DFT results

With r2SCAN+rVV10, we obtain for CdIn3AsSe4 (space group P3m1) a magnetization M of 0.00 μB per atom.